r2SCAN-L run on W₂S₃Te (space group #12), two-dimensional crystal, 2-layer-thick film finished: ionization potential = 4.3 eV
WC run on InSbNb₂O₈ (space group #5) finished: hole mass (harmonic mean over directions) = 1.185 m_e
DFT (r2SCAN) run on Ti₄Ta₂MoWAl₁₆ (space group #6) (remark: doubtful: the cells may differ in a second way, such as a distortion that only some of them made, so their differences needn't come from the stated change) finished: density of states within about 0.4 eV of the Fermi level = 0.475 states/eV per atom, energy of mixing from Ti2TaMoAl8 and Ti2TaWAl8 in the Amm2 structure = -1.161 meV/atom
WC run on Rb2ZnGe (space group Cmcm), neutral Rb interstitial, 32-atom cell (remark: doubtful) finished: net spin moment of the cell = 0.099 μB, largest spin moment on one atom = 0.007 μB
DFT (r2SCAN) run on CaLaPd₅P₂ (space group #123), Hf(Ca) defect, 1 in every 4 substituted (remark: doubtful) finished: substitution energy = -0.3 eV
vdW-DF-cx run on (101̄0) La₃Rh₂In₃ surface (space group #189), 13.2 Å thick finished: density of states within about 0.2 eV of the Fermi level = 0.675 states/eV per atom
rev-vdW-DF2 run on SnWMoSe₃S₃ (space group #8) finished: formation energy = -0.5 eV per atom
DFT (r2SCAN) run on (001) IrCo₆Ni₅ surface (space group #71), 15.7 Å thick finished: net magnetic moment = 1.3 μB per atom